1. NiI_ads → Ni_ads + I_ads on NiSi2(111), Si-terminated: harmonic transition-state theory on rev-vdW-DF2 (remark: this method missed its lab check on barriers) log10 k_fwd (s⁻¹) at 200 °C 7.3, log10 k_fwd (s⁻¹) at 300 °C 8.1, log10 k_fwd (s⁻¹) at 400 °C 8.7, log10(k_rev/s⁻¹) at 300 °C, per site at unit coverages 8.8
2. dissociation of adsorbed SiH2OH into adsorbed SiHOH and adsorbed H on the Ru/Si-terminated (110) surface of CsCl-type RuSi: harmonic transition-state theory on r²SCAN+rVV10//rev-vdW-DF2 (remark: the same calculation in rev-vdW-DF2 missed its lab check on barriers) log10 k_fwd (s⁻¹) at 200 °C 7.7, log10 k_fwd (s⁻¹) at 300 °C 8.8, log10 k_fwd (s⁻¹) at 400 °C 9.5, log10(k_rev/s⁻¹) at 300 °C, per site at unit coverages 9.4